Calculated properties

crystal & symmetry & system & functional & remark & result \\
\hline
amorphous InGaZnO_x (In/Ga/Zn molar ratio 2/1/1) & - & Zn atom (bonded to 4 O; to 5 O without the defect; 3.99 Å from the defect) at an O vacancy (charge 0; the missing O was bonded to 2 In, 1 Ga and 1 Zn; nearest metals Zn at 1.4 Å, In at 2.3 Å, In at 2.4 Å, Ga at 2.4 Å and Zn at 3.5 Å) & r2SCAN meta-GGA & such values missed their lab check; a learned potential made the glass; it may ionize in a larger cell; the sign means little, as η is near 1 & C_Q (e²qQ/h) of ⁶⁷Zn -24.4 MHz; quadrupolar asymmetry parameter η_Q 0.93 \\
InGaZnO4 in the amorphous phase & - & In atom (bonded to 6 O; 3.93 Å from the defect) at interstitial H (charge -1; as H on metal; nearest metals Ga at 1.6 Å, Zn at 1.8 Å, Zn at 2.9 Å, Zn at 3.2 Å and Zn at 3.3 Å) & r2SCAN meta-GGA & such values missed their lab check, which had only other elements; a learned potential made the glass; the structure isn't a minimum in HSE06; usually not the lowest form at this charge & ¹¹⁵In C_Q 119 MHz; quadrupolar asymmetry parameter η_Q 0.89 \\
PtAl2 & Fm-3m & fluorite-type structure, in tension along [100], other stresses relaxed & r2SCAN meta-GGA & past the first instability in r2SCAN & volume change at 25% tensile strain 5.1 %; volume change at 27.5% tensile strain 5.9 %; volume change at 30% tensile strain 6.8 %; volume change at 32.5% tensile strain 7.8 %; volume change at 35% tensile strain 9.2 %; volume change at 37.5% tensile strain 10.2 % \\
NiAl(110) with a terrace F coverage of 1.1 nm⁻² & - & etch step *Ni + *F → NiF(g) (the Ni is an adatom, and takes F from the terrace), lateral cell area of 0.92 nm² & RPBE//r2SCAN+rVV10 & not checked against measurements; another form of the site takes a further ligand with no barrier & forward activation energy 0.13 eV; reverse activation barrier relative to the adsorbed products -0.08 eV \\
cubic titanium mononitride (TiN) & Fm-3m & Ni_Ti & r2SCAN meta-GGA & not checked against measurements; may not be converged with the cell's size & E_sol(Ni), μ_Ni = E_bulk(Ni), μ_Ti = E_bulk(Ti) 4.22 eV \\
SiBr3I surface species on a NbSi2(10-12) slab with silicon termination & - & - & RPBE//rev-vdW-DF2 & the same calculation in rev-vdW-DF2 missed its lab check & adsorption energy E_ads (negative = bound) 0.31 eV; formation energy w.r.t. HBr(g) + SiH4(g) + HI(g) + H2(g) -2.24 eV \\
gas-phase ligand-exchange reaction Zn(C2H5)2 + BH3 → ZnH(C2H5) + BH2CH2CH3 & - & - & r2SCAN-D4//ωB97X-D3(BJ) & not checked against measurements & 298 K reaction enthalpy -42.8 kJ mol⁻¹ \\
perovskite (SrTiO3)_8 cell with La occupying 2 of the Sr positions and 1 more left vacant & - & lowest arrangement found, stress-free, space group P-4m2, pseudocubic axes a ≤ b ≤ c, single domain at 0 K and fixed strain & r2SCAN+rVV10 with PBEsol's Born charges and ε∞ & this method missed its lab check; a very soft mode makes the permittivity uncertain along one axis; functionals disagree over twofold along one direction; omits the quantum motion that keeps real SrTiO3 non-polar & average total (electronic + ionic) dielectric constant 477; zero-frequency relative permittivity along a 457; static dielectric constant along b 457; c-axis static dielectric constant 520 \\
HfCl4 adsorbed on the clean β-Si3N4(10-10) surface & - & coverage 0.76 per nm², reacted: split into HfCl2 (on N and Si) and 2 × Cl (on Si), 2 Hf-Cl bonds opened & rev-vdW-DF2//r2SCAN+rVV10 & not checked against measurements; other products may be lower & adsorption energy of the reacted state relative to the gas-phase molecule (negative if exothermic) -5.93 eV \\
gaseous NbI5 & - & name: niobium pentaiodide & PBE0-D3(BJ)//ωB97X-D3(BJ) & not checked against measurements; probably a little low, as the bonds to iodine come out too short & electron affinity at the fixed neutral geometry 3.19 eV; vertical detachment energy (VDE) of the anion 3.40 eV \\
gaseous MoCl5(NH2Me) & - & - & PBE0-D3(BJ) & - & shortest Mo–Cl bond distance between the central atom and a ligand 2.216 Å; longest center-to-ligand Mo-Cl distance 2.306 Å; central-atom-to-ligand Mo-N distance 2.295 Å; intrinsic atomic orbital charge on the central Mo 1.25 e; Bader partial charge on the Mo centre 2.16 e \\
SiHCl3 on a clean silicon (100) surface, p(2×2) reconstruction with asymmetric (buckled) dimers & - & coverage 0.85 × 10¹⁴ cm⁻², molecular state & rev-vdW-DF2//r2SCAN+rVV10 & the same calculation in r2SCAN+rVV10 missed its lab check; at best metastable, as a reacted form is lower in r2SCAN+rVV10 & adsorption energy (negative if bound) -0.43 eV \\